Calculated properties

crystal	space group	case	functional	remark	result
α-cristobalite SiO$_2$(101) slab with 4.9 single Si–OH groups per square nanometer of surface	-	reaction O-SiHMe(OEt)* + H2O → O-SiHMe(OH)* + EtOH (co-reactant's ligand exchange; following O-H* + SiHMe(OEt)2 → O-SiHMe(OEt)* + EtOH; the grafted Si is bonded to one O of the surface), 1.63 nm² cell	r2SCAN+rVV10	this method missed its lab check on barriers; a higher saddle may lie on the way	activation barrier (from the adsorbed state) 1.17 eV; transition-state energy (relative to the separated reactants) 0.38 eV; reverse barrier (from the adsorbed products) 1.18 eV
the reaction Ir(MeCp)(cod)* → Ir(cyclo[C(CH2)CHCHCHCH])(cod)* + H* on Ir(111) precovered with 5.0 O per nm²	-	1.61 nm² cell, cod: 1,5-cyclooctadiene	optB88-vdW//rev-vdW-DF2	the same calculation in rev-vdW-DF2 missed its lab check on clean surfaces' barriers	activation barrier from the adsorbed reactant 0.84 eV; energy of the transition state less that on the clean surface, both relative to the gas -0.14 eV
clean W(110)	-	ordered monolayer of the phosphonic acid C11H23O3P (R-PO(OH)2 → RPO3H* + ½ H2, R = undec-10-enyl), 3.54 molecules per nm², 1 per cell	rev-vdW-DF2	this kind of calculation missed its lab check	monolayer thickness (from the uncoated surface's top atom to the molecules', not counting H) 11.9 Å
amorphous In-Ga-Zn oxide (In:Ga:Zn = 2:3:1)	-	In atom (bonded to 5 O at 2.04 to 2.38 Å), defect-free, quenched sample 5	DFT (r2SCAN)	such values missed their lab check, which had only other elements; a learned potential made the glass; the sign means little, as η is near 1	quadrupole coupling C_Q of ¹¹⁵In -241 MHz; field-gradient asymmetry η 0.90
Si(100)-2×1 slab with the dangling bond of every dimer atom saturated by one H	-	reaction Si-H* + SiH3(NiPr2) → Si-NiPr2* + SiH4 (ligand's swap with surface hydrogen), 1.18 nm² cell	r2SCAN+rVV10	so low a frequency is only rough	lower bound on the transition state's imaginary frequency 160 cm-1
ferroelectric orthorhombic hafnium dioxide	-	pair made of a substitutional carbon impurity at the oxygen site and a substitutional carbon impurity at the oxygen site, charge -1, spin 1/2, on the O site with 4 Hf at a mean 2.18 Å and the O site with 4 Hf at a mean 2.18 Å, about C1 symmetry, nucleus: Hf with 6 O at 2.05 to 2.42 Å and 1 C at 2.52 Å, 2.52 Å from the atom with the most spin	PBEsol on HSE06 geometries	the electron may be partly the host's own	net spin on the atom (in its Voronoi cell) 0.054 electrons
Ge(111) whose top-layer Ge atoms each carry one H	-	etch step (*Ge)SiBr3 + H(g) → *Ge• + SiHBr3(g) (H• breaking the last Si-Ge back bond, from the Si side), 1.25 nm² cell	HSE06-D3(BJ)//r2SCAN+rVV10 with a ωB97M-V cluster correction	r2SCAN+rVV10 missed its lab check on barriers; no saddle was found; semilocal DFT tends to lower or remove radicals' barriers	overall barrier (largest rise from any state to a later one, desorption included) 0.52 eV
complex of one indium vacancy and 2 hydrogen atoms near the a-HfO$_2$/a-In$_2$O$_3$ interface	-	0.8 Å into the amorphous In2O3 from interface 1	DFT (r2SCAN)	one site in one model; the glass itself may hold the carrier; includes a wider rearrangement of the stack; involves a charge at which the stack's own anions bond to each other; the same calculation in HSE06 missed its lab check	transition level above valence band of amorphous In2O3 (+4/+3) 0.16 eV; transition level above valence band of amorphous In2O3 (+3/0) 0.25 eV
C	Fd-3m	Bi on C's site, neutral, 1 unpaired electron	HSE06 (partly with r2SCAN force constants) + T-matrix and Boltzmann transport	the same calculation in r2SCAN missed its lab check; leaves out scattering by the defect's spin or reorientation; from a small supercell, whose images affect the defect strongly	lattice thermal conductivity at 300 K (1e17 defects/cm³) 2560 W/(m K); lattice thermal conductivity at 300 K (1e18 defects/cm³) 2320 W/(m K); lattice thermal conductivity at 300 K (1e19 defects/cm³) 1450 W/(m K); lattice thermal conductivity at 300 K (1e20 defects/cm³) 384 W/(m K)
Au (gold)	Fm$\bar{3}$m, cubic	Pb on Au's site at the coherent twin boundary on (111)	r2SCAN (VASP)	-	relaxation volume (far from the fault) 10.0 Å³
fluorinated α-Al$_2$O$_3$(0001) with 10.2×10¹⁴ F/cm²	-	reaction Al(CF3COO)* + F* + CF3COOH(g) → Al(CF3COO)2* + HF(g) at a top Al atom (originally bonded to 3 F and 3 O), in a rebuilt form of the surface, 1.37 nm² cell	HSE06-D3(BJ)//r2SCAN+rVV10	not checked against measurements; the surface has many rebuilt forms, and lower ones may exist	reaction energy of the ligand's uptake -0.29 eV
gas-phase reaction NbH$_3$F$_2$ + H$_2$ → NbH$_4$F + HF	-	-	PBE0-D3(BJ)//ωB97X-D3(BJ)	the same calculation in ωB97M-V missed its lab check on transition metals' reaction enthalpies	reaction enthalpy at 298 K 214.8 kJ/mol
amorphous-phase In$_2$O$_3$	-	In atom (neighbours O at 2.11, 2.15, 2.16, 2.17, 2.18 and 2.32 Å; nearest metal In at 2.95 Å; 2.38 Å from the defect) at interstitial H (charge +1; as a hydroxyl; nearest metals In at 2.4 Å, In at 2.7 Å, In at 2.7 Å, In at 2.8 Å and In at 2.8 Å)	HSE06 ΔSCF on r2SCAN geometries	not checked against measurements; a learned potential made the glass; without the cell's charged background, about 0.2 eV higher per unit of positive charge	core-level In 3d binding-energy shift (relative to its element's mean in the defect-free film) -0.10 eV
beta-gallia	-	pair made of interstitial oxygen and a substitutional titanium impurity at the gallium site, charge 0, spin 1/2, on the Ga site with 6 O at a mean 2.00 Å, about C1 symmetry, nucleus: O with 1 Ti at 1.93 Å, 1 O at 1.97 Å and 1 Ga at 2.01 Å, part of the defect and with the most spin	hybrid DFT (HSE06)	this charge is never the stable one	net p spin on the atom (in its PAW sphere) 0.545 electrons
AlN (aluminum nitride)	-	pair made of a vacant nitrogen site and a substitutional boron impurity at the aluminum site, charge +1, Cs symmetry, local vibrational mode: the highest of 2	DFT (r2SCAN)	may lie within the host's longitudinal optical band	share of the mode's kinetic energy (on the defect's B) 0.57; share of the mode's kinetic energy (on an N 1.53 Å from the defect's B, the higher in share of 2 such) 0.13; share of the mode's kinetic energy (on an N 1.53 Å from the defect's B, the lower in share of 2 such) 0.06; share of the mode's kinetic energy (on an N 1.54 Å from the defect's B) 0.05; angle of the motion from the c axis (for the defect's B) 61 degrees
aqueous equilibrium [Ni(C2H4NO2)2(H2O)2] + C2H4NO2⁻ ⇌ [Ni(C2H4NO2)3]⁻ + 2 H2O	-	ligand, in any protonation state: glycinate	PBE0-D3(BJ)/SMD//B3LYP-D4 with no outer waters	the same calculation in ωB97M-V/SMD missed its lab check; the method's mean absolute error on like measurements is 10.0 log units	log10 of the binding constant at 25 °C 9.9
interstitial C near the interface of nitrided SiO2 on 4H-SiC(11-20)	-	0.9 Å into the 4H-SiC from interface 2, bonded to 1 O at charge +2, bonded to 1 N + 3 Si at charge -2	hybrid DFT (HSE06)	one site in one model	net spin moment (charge state 0) 0.00 μB; length of the C atom's shortest bond, to N (charge state 0) 1.258 Å; intrinsic atomic orbital (IAO) charge of the C atom (charge state 0) -0.34 e
β-Si$_3$N$_4$(0001) surface terminated with 6.0 NH$_2$ and 6.0 NH per nm²	-	band of the wag of NH2 bonded to Hf and Si (the lower in wavenumber of 2 such; one mode per cell) at the reacting site after the step N-H* + N-HfCl3* → (N)2HfCl2* + HCl (earlier: HfCl4 binds at N-H and loses Cl as HCl), 1.5 nm² cell	r2SCAN+rVV10	the product may have lower forms; less sure, as it couples to atoms that were held	share of the named motion in the band 79 %
RhCl3···CH3CH2OH precursor complex on the gas-phase protolysis pathway to Rh(CH3CH2O)Cl2 + HCl	-	multiplicity: singlet	ωB97M-V//ωB97X-D3(BJ)	not checked against measurements; a ground state's spin is unsure	enthalpy at 298 K relative to the separated reactants -114.6 kJ/mol
a-InZnO (In:Zn = 1:3)	-	Zn atom (with a share of the trapped electrons; neighbours O at 1.97, 2.19 and 2.20 Å; nearest metal Zn at 2.45 Å; 2.84 Å from the defect) at interstitial H (charge -1; as a hydroxyl; nearest metals Zn at 2.5 Å, Zn at 2.6 Å, Zn at 2.7 Å, Zn at 2.7 Å and Zn at 2.8 Å)	HSE06 ΔSCF on r2SCAN geometries	not checked against measurements; a learned potential made the glass; it may ionize in a larger cell; metals trap two of the electrons, and in HSE06 such forms are almost never as stable as charge +1; includes a lasting rearrangement of the glass; without the cell's charged background, about 0.2 eV higher per unit of positive charge	core-level Zn 2p binding-energy shift (relative to its element's mean in the defect-free film) 0.37 eV
oxidative addition reaction Pt(CH$_3$)$_2$(CO)$_2$ + HI → PtH(CH$_3$)$_2$I(CO)$_2$ in the gas phase	-	-	ωB97X-D3(BJ)	-	Hirshfeld charge on the Pt in the first reactant 0.27 e; I-H distance (reacting bond in the second reactant) 1.61 Å; I-H Mayer bond order (reacting bond in the second reactant) 0.99; Hirshfeld charge on the I in the second reactant -0.06 e
3C-silicon carbide	F$\bar{4}$3m, cubic	substitutional nickel impurity at the silicon site, 3C polytype, charge 0, spin 1, about Cs symmetry, nucleus: C with 3 Si at 1.86 to 1.89 Å and 1 Ni at 1.95 Å, 1.95 Å from the atom with the most spin	r2SCAN on HSE06 geometries	-	net spin on the atom (in its Voronoi cell) 0.172 electrons
(111) superlattice composed of the perovskites CaTiO$_3$ and CaZrO$_3$	-	3 and 1 cation planes in turn, stress-free, space group P21/c, pseudocubic axes a ≤ b ≤ c	DFT (LDA)	not checked against measurements	lattice constant a 3.805 Å; lattice constant b 3.822 Å; lattice constant c 3.822 Å; volume per formula unit 55.57 Å³; mean bond angle at the anions that join octahedra 150.4 degrees; largest deviation of a cell angle from 90° 1.5 degrees
Y/Nb co-substituted Pca2₁ HfO$_2$ (Y on 6.25% of cation sites, Nb on 6.25% of cation sites)	-	(001) film at 0% biaxial strain, one quasi-random Hf28Y2Nb2O64 cell, uniform polarization reversal with oxygen crossing the cation planes, through Pbcm	DFT (LDA)	not checked against measurements	switching barrier 157.4 meV per formula unit; energy of the reversed state relative to the start, with the dopants left in place 0.7 meV per formula unit; spontaneous polarization (half the charge switched along c) 67.3 μC/cm²
complex of one oxygen vacancy and 2 chlorine atoms near the a-Al$_2$O$_3$/a-InGaZnO$_4$ interface	-	0.6 Å into the amorphous Al2O3 from interface 1	HISS	one site in one model; a lower structure may be missing; its depth differs with its charge; not checked against measurements	binding energy (positive if bound) relative to 2 free Cl atoms (charge +2 before and after) 0.48 eV; binding energy (positive if bound) relative to 2 free Cl atoms (Fermi level at the VBM of amorphous InGaZnO4) 0.48 eV
atomic H adsorbed on Al/Rh-terminated RhAl(110) precovered with 5.9 Al(CH3) per nm²	-	1.01 nm² cell	RPBE//rev-vdW-DF2	the same calculation in rev-vdW-DF2 missed its lab check on clean surfaces	formation energy (against H2(g)) 0.12 eV; change in adsorption energy from the clean surface (positive if weaker) 0.49 eV
Ti$_5$Si$_3$ (pentatitanium trisilicide)	P6$_3$/mcm, hexagonal	substitutional gallium impurity at the titanium site, the lowest of the inequivalent sites, rich limits set by the pure elements or spontaneous vacancies, ignoring other compounds	PBEsol on r2SCAN geometries	not checked against measurements	solution energy (Ti-rich, Ga from bulk Ga) 1.64 eV; solution energy (Si-rich, Ga from bulk Ga) 0.29 eV
Gd-substituted Pbca HfO$_2$ (antipolar orthorhombic), Gd/(all cations) = 12.5%, compensating O vacancy site fraction = 3.12%	-	clamped to the polar phase's (111) plane at 0% biaxial strain, in its own lowest orientation, one quasi-random Hf28Gd4O62 cell	DFT (LDA)	not checked against measurements	shortest edge of the pseudocubic cell 5.010 Å; middle edge of the pseudocubic cell 5.076 Å; longest edge of the pseudocubic cell 5.182 Å
aqueous cleavage of the Si-C bond of SiF3-CH2SiH3 (a cluster model of SiC or SiCO) by water (helped by ethylenediamine)	-	3 further explicit waters, etchant at 1 mol/L, associative path	ωB97M-V/SMD//B3LYP-D4	this method missed its lab check	Gibbs energy of the product complex relative to the separated reactants (25 °C) -118.8 kJ/mol
a-InGaZnO$_4$ at a surface coverage of 6.9 OH/nm²	-	reaction O-H* + SiHCl3 → O-SiHCl2* + HCl (first ligand exchange), 1.16 nm² cell	HSE06-D3(BJ)//r2SCAN+rVV10	r2SCAN+rVV10 missed its lab check on barriers; a higher saddle may lie on the way; one patch of a glass that a learned potential made	transition-state energy (relative to the separated reactants) -0.42 eV; reverse barrier (from the adsorbed products) 0.86 eV
interstitial H in amorphous In-Ta oxide (In:Ta = 5:1)	-	mean over sites	hybrid DFT (HSE06)	a learned potential made the glass; not checked against measurements; the RPA puts such levels lower in energy; single trapped electrons weren't searched, and may be lower in hybrids; some of its traps are shallow in r2SCAN, and may ionise in a larger cell	transition level below conduction band (+1/-1) -0.53 eV; transition level below conduction band (+1/-1, after any downhill hop at each charge) -0.57 eV
Si–Si bond of the Si cluster SiHF$_2$–SiH$_3$ oxidized by aqueous CH3C(O)OOH in the presence of HF	-	3 further explicit waters, etchant at 1 mol/L, its parts already together, multistep oxidation	PBE0-D3(BJ)/SMD//B3LYP-D4	this method missed its lab check	Gibbs energy barrier at 25 °C (largest rise from the reactants or any minimum reached first) 42.4 kJ/mol; log10 of the Eyring rate per bond in s⁻¹ (25 °C, 1 mol/L of preassociated etchant) 5.4